First-principles data

When Br/Mo(211) with 6.2 Br atoms nm⁻² adsorbed on the originally clean surface (simulation cell with a 0.97 nm² cross-section parallel to the surface) is calculated with r²SCAN+rVV10 (remark: from a provisional projection; r2SCAN+rVV10's magnetism here may be an artefact), the mean ICOHP per Br-Mo bond, added Br with 2 Mo neighbors is -2.49 eV and the ICOBI_avg (Br–Mo) for added Br with 2 Br–Mo bonds is 0.40.